{"compound": "Pd₄Ni", "space_group": "I4/mmm", "method": "SevenNet-0 (machine-learned potential)", "lowest Γ-point phonon frequency excluding acoustic modes (imaginary reported as negative) [cm^-1]": 77.84}
{"compound": "HfTi2SiC4", "space_group": "P3m1", "method": "PET-MAD-S 1.6 (machine-learned potential)", "lowest Γ-point phonon frequency excluding acoustic modes (imaginary reported as negative) [cm^-1]": 85.04}